First-principles data

formula & functional & result \\
\hline
Cu on Cu(100) at +2% strain, at 330 K and 0.001 ML/s & VASP (PBE) & activation energy for terrace diffusion 0.575 eV; step-down diffusion barrier 0.671 eV; log₁₀ of the island number density in cm⁻² 12.02; seed-layer fraction not covered at 1 monolayers 21.3 %; fraction of atoms exchanged into the seed layer 0.0 % \\
silver deposited at 0.1 monolayers per second on the (100) face of silver at 285 K & VASP (PBE) & activation energy for terrace diffusion 0.447 eV; step-down diffusion barrier 0.585 eV; log₁₀ of the island number density in cm⁻² 12.38; seed-layer fraction not covered at 1 monolayers 32.3 %; fraction of atoms exchanged into the seed layer 0.0 % \\
Cu/Rh(100) grown at 350 K with a flux of 0.1 ML s⁻¹ & VASP (PBE) & activation energy for terrace diffusion 0.561 eV; step-down diffusion barrier 0.402 eV; log₁₀ of the island number density in cm⁻² 12.68; seed-layer fraction not covered at 1 monolayers 7.47 %; fraction of atoms exchanged into the seed layer 0.0 % \\
palladium deposited at 50 monolayers per second on the (100) face of palladium at 600 K & VASP (PBE) & activation energy for terrace diffusion 0.737 eV; log₁₀ of the island number density in cm⁻² 12.61; seed-layer fraction not covered at 1 monolayers 23.5 %; fraction of atoms exchanged into the seed layer 0.0 % \\
rhodium deposited at 0.1 monolayers per second on the (100) face of rhodium at 535 K & GGA-PBE & activation energy for terrace diffusion 0.912 eV; step-down diffusion barrier 1.21 eV \\
Pd/Rh(100) grown at 330 K with a flux of 0.05 ML s⁻¹ & VASP (PBE) & activation energy for terrace diffusion 0.694 eV; step-down diffusion barrier 0.729 eV; log₁₀ of the island number density in cm⁻² 13.03; seed-layer fraction not covered at 1 monolayers 26.8 %; fraction of atoms exchanged into the seed layer 0.0 % \\
Au on Pd(100) at −2% strain, at 300 K and 0.01 ML/s & VASP (PBE) & activation energy for terrace diffusion 0.552 eV; step-down diffusion barrier 0.488 eV; log₁₀ of the island number density in cm⁻² 12.47; seed-layer fraction not covered at 1 monolayers 3.53 %; fraction of atoms exchanged into the seed layer 0.0 % \\